Calculated properties

Compound, Space group, Theory, Theoretical E_gap [eV]
CeTeF, P63/mmc, PBEsol+SOC, 0.0